Calculated properties

Crystal & System & Method & Remark & E_rem, lowest value among the sites found, any ligands sourced from the surface [eV] \\
\hline
4H-SiC(000-1) with one H on each top C atom, after adsorbing 6.1 HF per nm² & removal of one surface atom as SiF3(g), 0.98 nm² cell & RPBE//r²SCAN+rVV10 & not checked against measurements; a rebuilt layer, which a real surface needn't reach; an upper bound; on the hexagonally stacked one of this polytype's two terraces & 2.92 \\
diamond(111), with one H on each top C atom, after replacing 9.1 H per nm² by Cl & removal of one surface atom as CCl4(g), 0.88 nm² cell & HSE06//r²SCAN+rVV10 & not checked against measurements; an upper bound & 6.05 \\
Ge(110):H with one H on every top-layer Ge atom, after uptake of 4.4 HCl per nm² & removal of one surface atom as GeCl2(g), 1.36 nm² cell & RPBE//r²SCAN+rVV10 & not checked against measurements; a rebuilt layer, which a real surface needn't reach; an upper bound & -0.05 \\
initially bare Si(111), with adatoms and rest atoms (2×2), after adsorbing 2.0 HBr per nm² & removal of one surface atom as SiBr(g), 1.53 nm² cell & rev-vdW-DF2//r²SCAN+rVV10 & not checked against measurements; a rebuilt layer, which a real surface needn't reach; an upper bound & 4.62 \\